Simulation summary

the aqueous cleavage of the Si-N bond of Si(NH2)2(OH)-NH2 (a cluster model of silicon nitride) by acid hydrolysis with H3O⁺, 3 further explicit waters, etchant at 1 mol/L, associative path by DLPNO-CCSD(T)/CBS//B3LYP-D4 plus ωB97M-V/SMD solvation (remark: this method missed its lab check; a structure keeps a stray imaginary mode) → G(first intermediate, adduct) − G(separated reactants) at 25 °C -24.1 kJ mol⁻¹